TiP [P63/mmc] by DFT (r2SCAN) → net magnetic moment μ 0.00 μB/atom
monoclinic ReKBr4Cl2 [C2/c] by DFT (r2SCAN) → net magnetic moment μ 0.25 μB/atom
tetragonal TlCs3F6 [I4/mmm] by DFT (r2SCAN) → density ρ 4.87 g/cc, cohesive energy of the solid 3.52 eV/atom
rhombohedral HfLuN2Br [R-3m] by r2SCAN with spin-orbit coupling → r2SCAN+SOC band gap 1.38 eV